1. Tl2O, N substituting for O in a sheet, 6.25% N: GGA-PBEsol E_vac − E_VBM 4.7 eV
2. Al5GaSe3S3, ultrathin sheet: LDA (remark: doubtful) E_vac − E_VBM 5.8 eV